Simulation summary

Cu2CrSiSe4 [Pmn21], +3.6% biaxial strain in the (100) plane | r2SCAN meta-GGA | mean atomic volume: 22.2 A^3/atom